Calculated properties

crystal & space group & system & functional & remark & result \\
\hline
BaZnP & C2/m & - & r2SCAN+SOC & - & volume 28 Å³/atom \\
wolframite-type nickel molybdate & P2/c & point defect Nb_Mo, site fraction 1/4 & r2SCAN & - & lattice constant a 4.555 Å; lattice constant b 5.623 Å; lattice constant c 4.889 Å; mean distance from the doped site to its 6 nearest neighbours 2.007 Å; change in volume per atom -0.658 % \\
Nb3CN2 & P-6m2 & point defect Va_C⁰, 48-atom simulation cell & r2SCAN & - & density of states within about 0.4 eV of the Fermi level 0.364 states/eV per atom \\
SrRuNiSi2 & I-4m2 & - & MACE-MPA-0 (machine-learned potential) & - & lowest optical phonon at the zone centre (negative if imaginary) 127.2 cm⁻¹ \\
BaMg2Bi2 & I4/mmm & - & revTPSS & doubtful: the gap is so narrow that the bands may be crossed or inverted & computed band gap 0.1 eV \\
Ba2Ir2SnSi & P4mm & - & r2SCAN & - & density of states within about 0.4 eV of the Fermi level 0.548 states/eV per atom \\
In2BiSb3 & P-6m2 & - & r2SCAN & - & density of states within about 0.4 eV of the Fermi level 0.504 states/eV per atom \\
ilmenite-type cobalt(II) titanate & - & (0001) surface, t_film = 4.6 Å & r2SCAN & - & work function 5.5 eV \\
V7W2Mo2 & C2/m & - & PET-OMat-S (machine-learned potential) & - & volume 14 Å³/atom \\
CaAu2GaAl & - & slab model of the (100) surface, ≈8 Å thick, Al → Mg substitution at the outermost Al sites & r2SCAN & - & work function 3.6 eV \\
Hf6TiC7 & R-3m & point defect H_i⁰, 42-atom simulation cell & HSE06 & - & density of states within about 0.4 eV of the Fermi level 0.104 states/eV per atom \\
IrRuO4 & P21/c & - & LDA & - & density of states within about 0.4 eV of the Fermi level 0.567 states/eV per atom \\
ZrIr2Ni & P4/mmm & point defect Hf_Zr, 12.5% Hf substitution & HSE06 & - & density of states within about 0.4 eV of the Fermi level 0.564 states/eV per atom \\
HfPd3Ga2 & P-3m1 & point defect Cu_Pd (next to 7 Ga, 1 Hf and 6 Pd), site fraction 1/18 & HSE06 & - & substitution energy 1.4 eV \\
Mn3Al4 & I4/mmm & Zn substituting for Mn (8-fold site), 1 in 15 & PBEsol+DMFT & - & largest lasting moment of a d shell in the paramagnet 2.261 μB; largest instantaneous moment of a d shell 2.895 μB \\
NiPd3Ge4 & Cc & - & r2SCAN+rVV10 & doubtful: it includes the strain energy of another functional's geometry & energy of formation -0.4 eV/atom \\
Ra2ScWO6 & Fm-3m & point defect Ta_W, site fraction 1/4 & BEEF-vdW & - & density of states within about 0.4 eV of the Fermi level 0.273 states/eV per atom \\
Y5Te & - & (110) film, about 13 Å thick & PBEsol & - & computed band gap 0.0 eV \\
AgSO4 (silver(II) sulfate) & P-1 & point defect P_S, site fraction 1/6 & r2SCAN & - & lattice constant a 4.721 Å; lattice constant b 4.762 Å; lattice constant c 8.105 Å; mean distance from the doped site to its 4 nearest neighbours 1.541 Å; change in volume per atom -0.108 % \\
orthorhombic perovskite CaVO3 & - & (100) surface, t_film = 10.6 Å & LDA & - & net moment 0.1 μB/atom \\
HfZr5N5 & P-1 & point defect Nb_Zr (site 3 of 3), site fraction 1/15 & PBEsol & - & substitution energy 1.1 eV \\
GaAl6As7 & R3 & point defect Si_As (site 1 of 3), site fraction 1/28 & r2SCAN & - & lattice constant a 10.62 Å; lattice constant c 9.845 Å; mean distance from the doped site to its 4 nearest neighbours 2.416 Å; change in volume per atom 0.099 % \\
SrPtH4 & Immm & - & GLLB-SC & - & mean electron mass 0.34 m_e \\
Y2CoAuC & Cmmm & - & r2SCAN & - & density 8.206 g/cm³; mean distance to the nearest neighbour 2.338 Å; mean distance from Au to its 8 nearest neighbours 3.083 Å \\